1. loss of H⁺ and H2O from [Mn(C4H5O6)(H2O)4]⁺ to give [Mn(C4H4O6)(H2O)3] in water, ligand, in any protonation state: L-tartrate: r2SCAN-D4/SMD//B3LYP-D4 with 12 explicit outer waters (remark: the same calculation in ωB97M-V/SMD missed its lab check; the method's mean absolute error on like measurements is 2.6 log units) pKa at 25 °C 3.9
2. the aqueous equilibrium [Pb(C2H6O7P2)(H2O)3] ⇌ [Pb(C2H5O7P2)(H2O)3]⁻ + H⁺, ligand, in any protonation state: 1-hydroxyethane-1,1-diphosphonate: PBE0-D3(BJ)/SMD//B3LYP-D4 with 12 explicit outer waters (remark: the same calculation in ωB97M-V/SMD missed its lab check; the method's mean absolute error on like measurements is 2.2 log units) pKa at 25 °C 3.7
3. deprotonation of [Hf(C6H6O7)(H2O)5]²⁺ in water to give [Hf(C6H5O7)(H2O)5]⁺ and H⁺, ligand, in any protonation state: citrate: LC-ωPBE-D3(BJ)/SMD//B3LYP-D4 with no outer waters and a literature proton hydration energy (remark: the same calculation in ωB97M-V/SMD missed its lab check; the method's mean absolute error on like measurements is 4.1 log units) pKa at 25 °C -1.7
4. aqueous-phase conversion of [Ca(HSO4)(H2O)7]⁺ to [Ca(SO4)(H2O)7] with release of H⁺, ligand, in any protonation state: sulfate: ωB97M-V/SMD//B3LYP-D4 with 12 explicit outer waters (remark: this method missed its lab check; the method's mean absolute error on like measurements is 1.6 log units) pKa at 25 °C 0.2, standard Gibbs energy of reaction at 25 °C 1.1 kJ/mol
5. aqueous equilibrium [Cd(C6H5O7)(H2O)5]⁻ ⇌ [Cd(C6H5O7)(OH)(H2O)]²⁻ + 3 H2O + H⁺, ligand, in any protonation state: citrate: ωB97M-V/SMD//B3LYP-D4 with no outer waters and a literature proton hydration energy (remark: this method missed its lab check; the method's mean absolute error on like measurements is 4.1 log units) pKa at 25 °C 9.2, standard Gibbs energy of reaction at 25 °C 52.6 kJ/mol
6. the aqueous equilibrium [Sn(C3H3O4)(H2O)3]⁺ ⇌ [Sn(C3H2O4)(H2O)2] + H2O + H⁺, ligand, in any protonation state: malonate: ωB97M-V/SMD//B3LYP-D4 with 12 explicit outer waters (remark: this method missed its lab check; the method's mean absolute error on like measurements is 1.6 log units) pKa at 25 °C 2.3, standard Gibbs energy of reaction at 25 °C 12.9 kJ/mol
7. aqueous-phase conversion of [Au(C2O4)(H2O)2]⁺ to [Au(C2O4)(OH)(H2O)] with release of H⁺, ligand, in any protonation state: oxalate: r2SCAN-D4/SMD//B3LYP-D4 with 12 explicit outer waters (remark: the same calculation in ωB97M-V/SMD missed its lab check; the method's mean absolute error on like measurements is 2.6 log units) pKa at 25 °C -2.5
8. solution-phase equilibrium [Pb(C6H5O7)(H2O)2]⁻ ⇌ [Pb(C6H4O7)(H2O)]²⁻ + H2O + H⁺ in water, ligand, in any protonation state: citrate: ωB97M-V/SMD//B3LYP-D4 with 12 explicit outer waters (remark: this method missed its lab check; the method's mean absolute error on like measurements is 1.6 log units) pKa at 25 °C 7.0, standard Gibbs energy of reaction at 25 °C 40.2 kJ/mol
9. the aqueous equilibrium [Bi(C2H8NO)(OH)(H2O)5]³⁺ ⇌ [Bi(C2H7NO)(OH)(H2O)3]²⁺ + 2 H2O + H⁺, ligand, in any protonation state: ethanolamine: ωB97M-V/SMD//B3LYP-D4 with 12 explicit outer waters (remark: this method missed its lab check; the method's mean absolute error on like measurements is 1.6 log units) pKa at 25 °C 2.1, standard Gibbs energy of reaction at 25 °C 11.8 kJ/mol
10. the aqueous equilibrium [Cr(C2H4NO2)(H2O)4]²⁺ ⇌ [Cr(C2H4NO2)(OH)(H2O)3]⁺ + H⁺, ligand, in any protonation state: glycinate: r2SCAN-D4/SMD//B3LYP-D4 with 12 explicit outer waters (remark: the same calculation in ωB97M-V/SMD missed its lab check; the method's mean absolute error on like measurements is 2.6 log units) pKa at 25 °C 1.9
11. solution-phase equilibrium [Ce(C10H12N2O8)(H2O)2]⁻ ⇌ [Ce(C10H12N2O8)(OH)]²⁻ + H2O + H⁺ in water, ligand, in any protonation state: ethylenediaminetetraacetate: PBE0-D3(BJ)/SMD//B3LYP-D4 with 12 explicit outer waters (remark: the same calculation in ωB97M-V/SMD missed its lab check; the method's mean absolute error on like measurements is 2.2 log units) pKa at 25 °C 9.4
12. loss of H⁺ from the neutral complex [Cd(C2H6O7P2)(H2O)4] to give [Cd(C2H5O7P2)(H2O)4]⁻ in water, ligand, in any protonation state: 1-hydroxyethane-1,1-diphosphonate: r2SCAN-D4/SMD//B3LYP-D4 with no outer waters and a literature proton hydration energy (remark: the same calculation in ωB97M-V/SMD missed its lab check; the method's mean absolute error on like measurements is 4.0 log units) pKa at 25 °C 6.5
13. reaction [AsO2(H3SiO4)(OH)]⁻(aq) ⇌ [AsO3(H3SiO4)]²⁻(aq) + H⁺(aq), ligand, in any protonation state: silicate: PBE0-D3(BJ)/SMD//B3LYP-D4 with 12 explicit outer waters (remark: the same calculation in ωB97M-V/SMD missed its lab check; the method's mean absolute error on like measurements is 2.2 log units) pKa at 25 °C 4.8
14. [Zr(C6H5O7)(OH)(H2O)4] = [Zr(C6H5O7)(OH)2(H2O)2]⁻ + H2O + H⁺ in water, ligand, in any protonation state: citrate: r2SCAN-D4/SMD//B3LYP-D4 with no outer waters and a literature proton hydration energy (remark: the same calculation in ωB97M-V/SMD missed its lab check; the method's mean absolute error on like measurements is 4.0 log units) pKa at 25 °C 2.4
15. conversion of aqueous [Ba(C2HO4)(H2O)7]⁺ and H2O into [Ba(C2O4)(H2O)8] and H⁺, ligand, in any protonation state: oxalate: ωB97M-V/C-PCM//B3LYP-D4 with no outer waters and a literature proton hydration energy (remark: the same calculation in ωB97M-V/SMD missed its lab check) pKa at 25 °C 8.5
16. solution equilibrium [Bi(C6H5N3)(H2O)8]^3+ <=> [Bi(C6H5N3)(OH)(H2O)6]^2+ + H2O + H^+ (water as solvent), ligand, in any protonation state: benzotriazole: PBE0-D3(BJ)/SMD//B3LYP-D4 with no outer waters and a literature proton hydration energy (remark: the same calculation in ωB97M-V/SMD missed its lab check; the method's mean absolute error on like measurements is 4.1 log units) pKa at 25 °C 1.3